First-principles data

According to r²SCAN, vanadium boride (V3B2) (space group P4/mbm) has a resistivity ρ at 300 K of 9.7 micro-ohm cm. In experiments on it, the resistivity is 19 μΩ cm.
At the GGA-PBEsol level, Pt3Mg intermetallic (space group Cmmm) shows a resistivity ρ at 300 K of 6.1 micro-ohm cm.
At the r²SCAN level, zirconium indium nitride (Zr3InN) (space group Pmmm) (remark: doubtful) shows a resistivity ρ at 300 K of 61.9 micro-ohm cm.
At the GGA-PBEsol level, Pd3In intermetallic (space group Pmm2) (lattice parameters set to Pd3Ag values) shows a resistivity ρ at 300 K of 7.7 micro-ohm cm.